{"formula": "CrHfNbO6", "sg": "P42nm, #102", "xc": "r2SCAN+U shifted to the HSE06 gap", "direct absorption onset at α = 1 μm⁻¹ [eV]": 4.09, "computed absorption edge offset above Eg [eV]": 0.41, "direct absorption onset at α = 10 μm⁻¹ [eV]": 4.52, "optical absorption coefficient for vertical transitions at a wavelength of 589 nm [per μm]": 0.00, "theoretical maximum power conversion efficiency of a 0.5 μm thick solar cell from direct absorption [%]": 0.0}
{"formula": "HfZr2Si2", "sg": "P4/mbm, #127", "xc": "r²SCAN", "ρλ along the worst axis [×10⁻¹⁶ Ω m²]": 17.7}